DFT results

Calculations on the etch step (*Si)2(*SiH)Si(OH) + HF(g) → (*Si)2SiF(OH) + *SiH2 (HF breaking the Si-Si dimer bond) on half-OH, half-H terminated Si(100)-(2×1) surface (one of each per dimer, every OH on the same side of the row) (surface area of 1.18 nm² per cell) with transition-state theory on HSE06-D3(BJ)//r2SCAN+rVV10 (remark: r2SCAN+rVV10 missed its lab check on barriers; a higher saddle may lie on the way; a lower path may exist) yield a log10 of the rate in s⁻¹ at which a free site reacts over the barrier with the gas at 1 Torr, 250 °C of -9.4, a log10 of the rate in s⁻¹ at which a free site reacts over the barrier with the gas at 1 Torr, 600 °C of -4.4, a log10 of the kinetic constant in s⁻¹ for the adsorbed molecule passing over the barrier at 25 °C of -19.3, a log10 of the kinetic constant in s⁻¹ for the adsorbed molecule passing over the barrier at 250 °C of -5.3 and a log10 of the kinetic constant in s⁻¹ for the adsorbed molecule passing over the barrier at 600 °C of 2.2.

Calculations on the reaction O-H* + WF6 → O-WF5* + HF (first ligand exchange) on OH-terminated amorphous SiO2 (4.1 OH nm⁻²) (in-plane supercell area of 1.45 nm²) with transition-state theory on HSE06-D3(BJ)//r2SCAN+rVV10 with a ωB97M-V cluster correction (remark: r2SCAN+rVV10 missed its lab check on barriers; one patch of a glass that a learned potential made; the products lie above the transition state) yield a decadic logarithm of the rate of passage over the barrier (s⁻¹ per empty site) starting from gas at 1 Torr and 100 °C of 0.0, a decadic logarithm of the rate of passage over the barrier (s⁻¹ per empty site) starting from gas at 1 Torr and 200 °C of 0.2, a decadic logarithm of the rate of passage over the barrier (s⁻¹ per empty site) starting from gas at 1 Torr and 300 °C of 0.4, a decadic logarithm of the rate of passage over the barrier (s⁻¹ per empty site) starting from gas at 1 Torr and 400 °C of 0.5, a base-10 log of the elementary-step rate constant, in s⁻¹, from the adsorbed initial state at 100 °C of 2.9 and a base-10 log of the elementary-step rate constant, in s⁻¹, from the adsorbed initial state at 200 °C of 4.7.

With transition-state theory on HSE06-D3(BJ)//r2SCAN+rVV10, we obtain for the reaction GeH4(g) + Cl* → H* + GeH3Cl(g) (exchange with a surface group; the two bonds swap partners) at a surface Ge atom next to Si on Cl-covered Si(001)-2×1 (2.36 nm² cell) (remark: not checked against measurements) a decadic logarithm of the rate per available site in 1/s, from the gas phase over the barrier, at 1 Torr and 400 °C of -6.7, a decadic logarithm of the rate per available site in 1/s, from the gas phase over the barrier, at 1 Torr and 600 °C of -4.4, a decadic logarithm of the rate per available site in 1/s, from the gas phase over the barrier, at 1 Torr and 800 °C of -3.0 and a decadic logarithm of the rate per available site in 1/s, from the gas phase over the barrier, at 1 Torr and 1000 °C of -2.0.

Calculations on the reaction N-H* + SiMe3Cl → N-SiMe3* + HCl (first ligand exchange) on β-Si3N4(0001) surface with 6.0 NH2/nm² and 6.0 NH/nm² (A = 1.50 nm² per surface cell) with transition-state theory on r2SCAN+rVV10 (remark: this method missed its lab check on barriers) yield a decadic logarithm of the rate per available site in 1/s, from the gas phase over the barrier, at 1 Torr and 100 °C of -8.5, a decadic logarithm of the rate per available site in 1/s, from the gas phase over the barrier, at 1 Torr and 200 °C of -6.9, a decadic logarithm of the rate per available site in 1/s, from the gas phase over the barrier, at 1 Torr and 300 °C of -5.8, a decadic logarithm of the rate per available site in 1/s, from the gas phase over the barrier, at 1 Torr and 400 °C of -5.0, a log10[k(100 °C)/s⁻¹], starting from the adsorbed state of -1.9 and a log10[k(200 °C)/s⁻¹], starting from the adsorbed state of 0.8.